Simulation summary

## SrCaV2O6 (strontium calcium vanadium oxide) (space group No. 26), bands: r2scan, kelvin: 600
r2SCAN+DMFT on the frontier bands at 600 K, paramagnetic results
E_g from paramagnetic frontier-band DMFT: 0.0 eV
screened local moment along a single axis in paramagnetic frontier-band DMFT: 0.3 Bohr magnetons

## LiBaNbTe4 (space group I-4)
DD-r2SCANH with spin-orbit coupling results
calculated energy gap: 1.12 eV

## Na3TbHfO5 (sodium terbium hafnium oxide) (space group No. 12)
DFT-r2SCAN results
crystal density: 6.29 g/cm³
energy relative to competing phases: 28 meV per atom

## K2Ag4Te3 (space group C2/m)
r2SCAN+rVV10 results
crystal density: 5.84 g/cm³
energy relative to competing phases: 6 meV per atom
cohesion energy: 2.98 eV per atom

## Be12Sb4O21 (space group No. 1)
a learned potential, harmonic, on a structure that the potential relaxed and DFT didn't results
wavenumber of the lowest-lying q = 0 optical phonon computed with an ML potential (negative for an unstable mode): 33 cm^-1
highest Γ-point phonon frequency without LO-TO splitting (machine-learning potential): 1017 cm^-1
minimum phonon frequency over cell-doubling q-points with a machine-learned interatomic potential (negative values denote imaginary frequencies): 27 cm^-1
largest imaginary phonon frequency from a machine-learning potential (given as negative, 0 if none): 0 cm^-1
maximum phonon frequency (machine-learning potential): 1107 cm^-1
average vibrational frequency calculated with a machine-learned force field: 549 cm^-1

## La3Cu2In3 intermetallic (space group No. 189)
DFT-r2SCAN results
volume per atom: 26.2 Å3/atom

## GeSi (space group R-3m)
r2SCAN+rVV10 results
volume per atom: 21.2 Å3/atom

## Ni4O3(OH)2 (space group No. 164)
r2SCAN+U+rVV10 results
volume per atom: 8.3 Å3/atom

## Li2Ca9Ni2Pd5N4 (space group No. 25), compare: mixture
DFT-PBEsol results
volume V from the PBE functional revised for solids (PBEsol): 17.72 Å3/atom
E_form at the PBEsol level: -0.636 eV per atom
maximum local magnetic moment (PBEsol): 0.49 Bohr magnetons

## Ga5Hf11O22 (gallium hafnium oxide) (space group No. 7), spin-restricted
DFT-r2SCAN results
volume per atom: 12.5 Å3/atom

## MnO2 (space group P-31m)
DFT-r2SCAN results
compression modulus: 250 GPa
observed: MnO2 (pyrolusite, P42/mnm): bulk modulus 260 GPa (isothermal)

## BaY2SnSe6 (barium yttrium tin selenide) (space group No. 31)
DFT-r2SCAN results
crystal density: 5.60 g/cm³
energy relative to competing phases: 80 meV per atom
cohesion energy: 4.54 eV per atom